We ran GGA-PBE on a neutral cadmium antisite on the gallium site in spinel CdGa2O4 (simulation box of 28 atoms) (remark: doubtful: the moment doesn't fit the electron count, so bands are partly filled on this k-mesh) and found that its net spin magnetic moment per cell is 0.760 μB and its highest spin magnetic moment among all atomic sites is 0.128 μB.

We ran PBE+D3(BJ) on Bi4Se3S2Te (Cm, monoclinic) and found that its average bond length from Se to its 3 closest atoms is 2.863 angstrom and its average bond length from S to its 3 closest atoms is 2.888 angstrom.

We ran GGA-PBE on a (001) slab of MoPt2-type VPt2 (12.6-Å-thick slab) and found that its surface energy σ is 2.20 J m⁻².

We ran MACE-MPA-0+D3(BJ) (machine-learned potential) on TaNbO5 (P21/m) and found that its enthalpy of formation is -2.85 eV per atom.

Experiment gives InSn (phase not stated) a band gap of 0 eV (a metal, no gap). When InSn (C2/m, monoclinic) is calculated with AM05, the computed band gap Eg is 0.00 eV.

When a neutral Ti vacancy in TiSiO4 (Pnc2) (24-atom cell) is calculated with GGA-PBE, the mean radial displacement of the defect's first coordination shell (positive outward) is 0.090 angstrom and the maximum atomic displacement in the host lattice is 0.185 angstrom.

When a (11-20) slab of CuPt-ordered InGaSb2 (9.1-Å-thick slab) is calculated with LDA, the ionisation energy is 4.66 eV.

We ran r²SCAN on a (100) slab of HfSnO4 (Cmmm, orthorhombic) (6.8-Å-thick slab) and found that its average nearest-neighbor distance is 1.997 angstrom, its separation of the film's two opposite outermost atomic planes is 6.302 angstrom and its shortest interatomic distance d_min is 1.946 angstrom.

We ran r2SCAN+D3(BJ) on a (100) slab of Hf2Pd (I4/mmm, tetragonal) (9.8-Å-thick slab) and found that its computed band gap Eg is 0.00 eV.

We ran GGA-PBEsol on a germanium substitutional on arsenic (site 1 of 2) in Ga2NAs (P3m1, trigonal) (Ge doping level: 25%) and found that its computed highest occupied to lowest unoccupied eigenvalue gap is 0.000 eV.

We ran GGA-PBEsol on a (110) slab of Si-III (7.0-Å-thick slab passivated with hydrogen) and found that its EA is 3.66 eV.

When an atomically thin sheet of MoWS4 (C2/m, monoclinic) (2-layer stack) is calculated with GGA-PBE, the EA is 4.12 eV.

We ran PET-OMAD-S (machine-learned potential) on a (10-10) slab of AlN (10.8-Å-thick slab) and found that its surface energy σ is 2.25 J m⁻².

We ran GGA-PBEsol on CsKAg4Cl4IBr (Pm, monoclinic) and found that its average high-frequency dielectric constant is 3.507 and its static refractive index n(0) averaged over directions is 1.873.

When a neutral Pt vacancy in L12 Pt3Fe (Pm-3m) (32-atom cell, Fe-rich) is calculated with BLYP (remark: doubtful: it includes the strain energy of another functional's geometry), the ΔEf is -0.38 eV.

When BaSrSbVO6 (F-43m, cubic) is calculated with GGA-PBE (remark: doubtful), the D(E) averaged from about 0.4 eV below to about 0.4 eV above EF is 0.386 states/eV per atom and the spin polarization P close to the Fermi level is 97.07 %.